La4GeTe3 in I4/mmm
functional: r2SCAN+rVV10
single-crystal elastic constant C11: 154 GPa
single-crystal elastic constant C12: 13.9 GPa
single-crystal elastic constant C13: 14.6 GPa
single-crystal elastic constant C33: 146 GPa
single-crystal elastic constant C44: 18.1 GPa
single-crystal elastic constant C66: 19.7 GPa

Ca2Pd3GaAl4 in P-4m2
functional: DFT-r2SCAN
single-crystal elastic constant C11: 111 GPa
single-crystal elastic constant C12: 60.6 GPa
single-crystal elastic constant C13: 80.8 GPa
single-crystal elastic constant C33: 123 GPa
single-crystal elastic constant C44: 24.9 GPa
single-crystal elastic constant C66: 25.1 GPa